At the HSE level, Mn on Hf's site in monoclinic HfO2 (P21/c) (charge -2, spin 5/2, about C1 symmetry, nucleus: O with 3 Hf at 2.10 to 2.19 Å and 1 Mn at 2.22 Å, 2.22 Å from the atom with the most spin, mean of 2 alike) shows a ¹⁷O principal hyperfine coupling constant (smallest in magnitude) of -5.07 MHz, a ¹⁷O principal hyperfine coupling constant (middle by magnitude) of -5.22 MHz, a ¹⁷O principal hyperfine coupling constant (largest in magnitude) of -8.05 MHz and a core spin-polarisation contribution to A$_{iso}$(¹⁷O) of 0.42 MHz.
At the HSE level, an O-site vacancy (VO) in baddeleyite (zirconium oxide) (charge +1, spin 1/2, on the O site with 3 Zr at a mean 2.09 Å, about C1 symmetry, nucleus: O with 4 Zr at 2.10 to 2.28 Å, 4.98 Å from the atom with the most spin) shows a ¹⁷O principal hyperfine coupling constant (smallest in magnitude) of -4.54 MHz, a ¹⁷O principal hyperfine coupling constant (middle by magnitude) of -4.65 MHz, a ¹⁷O principal hyperfine coupling constant (largest in magnitude) of -8.32 MHz and a core spin-polarisation contribution to A$_{iso}$(¹⁷O) of 0.74 MHz.